{"compound": "a-InGaZnO4 model prepared by cooling at 270 K/ps", "system": "In atom (neighbours O at 2.11, 2.12, 2.12, 2.17 and 2.21 Å; nearest metal Zn at 3.13 Å; 4.8 Å from the defect) at an O vacancy (charge +1; the missing O was bonded to 1 In, 1 Ga and 2 Zn; nearest metals Ga at 1.9 Å, In at 2.2 Å, Zn at 2.4 Å, Zn at 2.6 Å and Ga at 3.4 Å)", "method": "r²SCAN", "remark": "a learned potential made the glass; this form is never the stable one in HSE06", "net s spin on the atom (in its PAW sphere) [electrons]": 0.001, "net p spin on the atom (in its PAW sphere) [electrons]": 0.001, "net d spin on the atom (in its PAW sphere) [electrons]": 0.001}